the reaction SiH2I2* → SiH2I* + I* on Si-terminated Mo3Si(110) / rev-vdW-DF2 (remark: not checked against measurements) / ΔE of reaction with adsorbates at infinite separation: -0.24 eV
reaction Mo((CH3)3CN)2(N(CH3)2)2(NH2)* → Mo((CH3)3CN)2(N(CH3)2)(NH2)* + N(CH3)2* on Mo/N-terminated β-Mo2N(001) / optB88-vdW//rev-vdW-DF2 (remark: this method puts whole depositions too far uphill) / ΔE of reaction with adsorbates at infinite separation: -1.88 eV
Si(100)-(2×1) with two H per dimer, one on each dimer atom, reaction Si-H* + BCl3 → Si-Cl* + BHCl2, 1.18 nm² cell / rev-vdW-DF2//r2SCAN+rVV10 (remark: not checked against measurements) / ΔE_rxn (separated reactants → adsorbed products): -0.29 eV / reaction energy between isolated reactants and isolated products: -0.22 eV / ΔE_des (gaseous product): 0.07 eV
reaction Al(C2H5)* + H* → Al* + C2H6* on Al-terminated θ-CuAl2(001) / optB88-vdW//rev-vdW-DF2 (remark: this method puts whole depositions too far uphill) / ΔE of reaction with adsorbates at infinite separation: -0.43 eV
bond scission of adsorbed AlHF2 that gives AlHF* and F* on molybdenum (110) / rev-vdW-DF2 (remark: this method puts whole depositions too far uphill; a bond is so stretched that an adsorbate may be little more than its pieces) / ΔE of reaction with adsorbates at infinite separation: 0.49 eV
Cu(111) (clean surface), reaction [C4H9S]* + Hf(OiPr)4 → OiPr* + [C4H9S]Hf(OiPr)3* (Hf(OiPr)4 = tetraisopropoxohafnium) at a full inhibitor layer of butanethiol (bound by BuSH → C4H9S* + ½ H2; 6.1 per nm²), 1.48 nm² cell / rev-vdW-DF2//r2SCAN+rVV10 (remark: not checked against measurements; a product has no bond to the surface, and might desorb; a surface atom is drawn up, over an unknown barrier) / ΔE_rxn (separated reactants → adsorbed products): 1.98 eV
W(C6H6)2* → W(C6H6)* + C6H6* on Si-terminated tetragonal WSi2(112) / r2SCAN+rVV10//rev-vdW-DF2 (remark: this method puts whole depositions too far uphill) / ΔE of reaction with adsorbates at infinite separation: -3.83 eV
elementary step CH3C(CH)CH3* + * → CH3C(C)CH3* + H* on TaSi2(10-12) with Si termination / RPBE//rev-vdW-DF2 (remark: not checked against measurements) / ΔE of reaction with adsorbates at infinite separation: 0.15 eV